monoclinic Si₃C₂ (Cm, No. 8), (001) biaxial strain, ε = -1.6% by r²SCAN+D4 -> density of states within about 0.2 eV of the Fermi level 0.129 states/eV per atom
rhombohedral ordered Hg₀.₂Zn₀.₈Te (R3m, No. 160), under uniaxial strain of +1.5% in the [1-100] direction by Stillinger-Weber (force field) -> lowest optical phonon at the zone centre (negative if imaginary) 26.73 cm⁻¹